DFT results

formula	space group	case	theory	remark	result
TiAl$_2$	#65	(100) slab, 7.9 Å thick	DFT-PBE	-	DOS within ~0.2 eV of E$_F$ 0.777 states/eV per atom
HfZrSe4	-	sheet	DFT-PBE	-	computed energy gap 0.52 eV
alpha-PbO2-type GeO$_2$	-	neutral O self-interstitial ($\mathrm{O_{i}}$), 24-atom simulation cell	DFT-PBEsol	-	largest displacement magnitude among host-lattice atoms 0.477 Å
PbSi$_2$Ge$_3$	#119	(100) slab, 6.2 Å thick	DFT-PBE	-	electron work function 4.34 eV
Sr$_4$SSe$_3$	#166	-	DFT-PBEsol	-	cell length a 4.344 Å; cell parameter along the c axis 42.59 Å
Ba2ZnO3	C2/c	(001) surface, 12.4 Å film	DFT-PBEsol	-	VBM depth below vacuum 4.16 eV
SnGeSe$_4$	-	2D sheet	DFT-PBE	-	VBM depth below vacuum 5.81 eV
Hf2ReS3Se3	-	sheet	SCAN	doubtful	electron work function 5.71 eV